compound, space group, functional, result
rhombohedral Gd₂Y₃Sc₂₇O₄₈, R3̄, r²SCAN, rigidity modulus 81 GPa; elastic modulus 211 GPa
BaAu2O2, I41/amd, "the study of doping limits (r2SCAN, against HSE06's band edges)", "Fermi-level limit for hole doping, measured upward from the top of the valence band -0.37 eV; n-type dopability limit below the conduction-band minimum (CBM) 1.55 eV"